DFT results

Ti₄As₃ in I4̄3d was studied in LDA, where its DOS within ~0.4 eV of E_F equals 0.835 states/eV per atom.
Within LDA, BaSrMg₄ in F4̄3m is found to have a DOS within ~0.4 eV of E_F of 0.811 states/eV per atom.